Simulation summary

r2SCAN+rVV10 run on ZrHf2SSe5 (P3m1), -1.5% uniaxial strain along [11-20] finished: mean transverse strain = 0.281 %